formula	symmetry	system	functional	remark	result
La-Au-Ga compound LaAuGa2	R-3m, rhombohedral	neutral La_Au, 32-atom cell	HSE06	-	mean density of states in a window of roughly ±0.4 eV centred on EF 0.364 states/eV per atom
Sc-Ni-Sn compound Sc2Ni3Sn2	R3m, rhombohedral	neutral V_Ni (11-fold site), 28-atom cell	AM05	-	mean density of states in a window of roughly ±0.4 eV centred on EF 0.658 states/eV per atom
Ba3Ca	P4/mmm	neutral Ba vacancy (next to 12 Ba and 2 Ca), 32-atom cell	PBEsol	-	mean density of states in a window of roughly ±0.4 eV centred on EF 1.573 states/eV per atom
Mg-Sc-Pt-Cu compound MgSc4PtCu2	R-3m, rhombohedral	neutral V_Sc (8-fold site), 32-atom cell	r2SCAN-L	-	mean density of states in a window of roughly ±0.4 eV centred on EF 0.806 states/eV per atom
Nb-Pd-Zn compound NbPd6Zn	P4/mmm, tetragonal	-	AM05	-	mean density of states in a window of roughly ±0.4 eV centred on EF 0.534 states/eV per atom
Y2MnIr4Si3	P-4m2	-	HSE06	not the ground state	mean density of states in a window of roughly ±0.4 eV centred on EF 0.390 states/eV per atom; spin polarization near EF -1.35 %; max. atomic spin moment ms 4.018 Bohr magnetons
Ir-Cu-Ga compound Ir4CuGa3	Fmmm, orthorhombic	-	r2SCAN	-	mean density of states in a window of roughly ±0.4 eV centred on EF 0.339 states/eV per atom
silver tin antimonide Ag6SnSb	P4/mmm, tetragonal	Ga_Sn, 1 in 4	HSE06	-	mean density of states in a window of roughly ±0.4 eV centred on EF 0.252 states/eV per atom
face-centered cubic Pt	-	Pb_Pt, 1 in 27	mBEEF	-	mean density of states in a window of roughly ±0.4 eV centred on EF 1.271 states/eV per atom
gold tin antimonide AuSnSb2	I-42d, tetragonal	-	BEEF-vdW	-	mean density of states in a window of roughly ±0.4 eV centred on EF 0.448 states/eV per atom
BaNbP2O8	P-3m1, trigonal	Si_P, 25% Si	r2SCAN	-	mean density of states in a window of roughly ±0.4 eV centred on EF 0.296 states/eV per atom
MoSi2-type Ti2Pd	-	Re_Pd, 1 in 9	PBEsol	-	mean density of states in a window of roughly ±0.4 eV centred on EF 0.783 states/eV per atom
cubic perovskite BaMoO3	Pm-3m	Ag substituting for Mo, 1 in 8	HSE06	-	mean density of states in a window of roughly ±0.4 eV centred on EF 0.369 states/eV per atom
La-Au-Ag-Ga compound LaAu4AgGa2	R-3m, rhombohedral	neutral Ga_Ag, 32-atom cell	r2SCAN	-	mean density of states in a window of roughly ±0.4 eV centred on EF 0.349 states/eV per atom
Fe-Pt-Ni compound Fe3Pt2Ni7	P4/mmm, tetragonal	-	BEEF-vdW	-	mean density of states in a window of roughly ±0.4 eV centred on EF 0.909 states/eV per atom; spin polarization near EF -60.46 %; max. atomic spin moment ms 3.013 Bohr magnetons
manganese iron silicide MnFeSi2	Fm-3m, cubic	Ni_Mn, 1 in 8	r2SCAN-L	-	mean density of states in a window of roughly ±0.4 eV centred on EF 0.634 states/eV per atom
barium cobalt carbide Ba3CoC4	P-1, triclinic	-	WC	-	mean density of states in a window of roughly ±0.4 eV centred on EF 0.492 states/eV per atom
L12 Fe3Pt	-	Cd_Pt, 1 in 8	r2SCAN	-	mean density of states in a window of roughly ±0.4 eV centred on EF 0.823 states/eV per atom; spin polarization near EF -71.95 %; total magnetic moment per cell 71.42 Bohr magnetons; max. atomic spin moment ms 2.937 Bohr magnetons
Pt-Au compound Pt8Au	I4/mmm, tetragonal	Ga_Pt (next to 1 Au and 11 Pt), 1 in 24	BEEF-vdW	-	mean density of states in a window of roughly ±0.4 eV centred on EF 1.306 states/eV per atom
lanthanum iridium tin antimonide LaIr2SnSb	Cmme, orthorhombic	Ge_Sn, 1 in 6	HSE06	-	mean density of states in a window of roughly ±0.4 eV centred on EF 0.399 states/eV per atom
MgGa12	Im-3	neutral H interstitial, 26-atom cell	LAK	-	mean density of states in a window of roughly ±0.4 eV centred on EF 0.341 states/eV per atom
Ta-Ti-Mo-Pt compound TaTi3Mo2Pt2	I4mm, tetragonal	-	HSE06	-	mean density of states in a window of roughly ±0.4 eV centred on EF 0.453 states/eV per atom; mixing enthalpy with respect to P4/mmm Ti2MoPt and P4/mmm Ta2MoPt -24.78 meV/atom
Au6CuSn12	R-3	-	PBEsol	doubtful	mean density of states in a window of roughly ±0.4 eV centred on EF 0.396 states/eV per atom
Zr-Pt-In compound Zr6PtIn	Pm-3, cubic	-	HSE06	-	mean density of states in a window of roughly ±0.4 eV centred on EF 0.747 states/eV per atom